DFT results

cubic CdSe [F-43m, no. 216], under uniaxial strain of +3% in the [110] direction by DFT-HSE06 -> calculated band gap 1.38 eV [experiment: unstrained CdSe (zincblende, F-43m): band gap 1.7 eV (300 K)]
rhombohedral MgCN2 [R-3m, no. 166] by sX-LDA -> calculated band gap 4.68 eV
rhombohedral Ag2CaPbBr6 [R3, no. 146] by LC-ωPBE+SOC (remark: doubtful: the step to a band edge, which was taken from another method's bands, may not hold here) -> calculated band gap 8.08 eV
trigonal Y2CF2 [P-3m1, no. 164] by r2SCAN+D3(BJ)-ATM -> calculated band gap 1.43 eV
fluorite-type GeO2 by DFT (LDA) -> calculated band gap 0.00 eV [experiment: GeO2 (rutile, P42/mnm): optical gap 5.35 eV (direct-allowed transition)]
triclinic CH2N4 [P1, no. 1], P = 4 GPa by HISS -> calculated band gap 6.48 eV
CuPt-ordered InGaP2 [R3m, no. 160] by DFT-HSE06 -> calculated band gap 1.54 eV [experiment: band gap 1.85 eV (CuPt-ordered, 298 K, ordered alloy, smallest gap observed)]
trigonal Cd5HgZn2S8 [P3m1, no. 156], lattice fixed to that of Cd5HgZn2Se8 by DFT-HSE06 -> calculated band gap 1.45 eV
hexagonal Mo4GeC2Sb [P-6m2, no. 187] by LAK -> calculated band gap 0.00 eV
Ag2NaNbSe4 [I-42m], on the lattice of K2NaNbSe4 by DFT-HSE06 -> calculated band gap 1.05 eV
Li2CdSiSe2STe [Cm], +0.8% biaxial strain in the (001) plane by DFT-r2SCAN -> calculated band gap 1.99 eV
monoclinic SnGe2Si6C [Cm, no. 8] by DFT-HSE06 -> calculated band gap 0.87 eV
orthorhombic ZrGeO4 [Cmmm, no. 65] by GW (G₀W₀@r2SCAN) -> calculated band gap 3.28 eV
tetragonal CuInSiS4 [I-4, no. 82], (001)-plane biaxial strain: +1%, cell clamped out of plane by DFT-PBEsol -> calculated band gap 1.41 eV
tetragonal AgCuMgSnTe4 [I-4, no. 82], under uniaxial strain of -1% in the [001] direction by GW (G₀W₀@HSE06) -> calculated band gap 0.90 eV
rhombohedral Mg3Zn2O5 [R-3m, no. 166], ε_biax = +0.8% in the (0001) plane by DFT (LDA) -> calculated band gap 2.90 eV
Ti4InGa [C2/m] by DFT-HSE06 -> calculated band gap 0.00 eV
rhombohedral CdMgSSe [R3m, no. 160], ε_biax = -0.75% in the (0001) plane by DFT-HSE06 -> calculated band gap 2.16 eV
monoclinic Sr2SiF8 [C2/m, no. 12], under uniaxial strain of +1% in the [001] direction by r2SCANh -> calculated band gap 8.64 eV
cubic LiTiRhPb [F-43m, no. 216] by DD-r2SCANH -> calculated band gap 1.36 eV
rhombohedral MgAl2HfO6 [R3, no. 146] by DFT-r2SCAN -> calculated band gap 5.86 eV
SrC2 [P42/mnm] by GLLB-SC -> calculated band gap 4.24 eV
rhombohedral Sr2NH [R3m, no. 160] by DD-RSH-CAM -> calculated band gap 3.27 eV
CaMg5Sb4 [P-3m1], on the lattice of CaMg5As4 by DFT-HSE06 -> calculated band gap 0.75 eV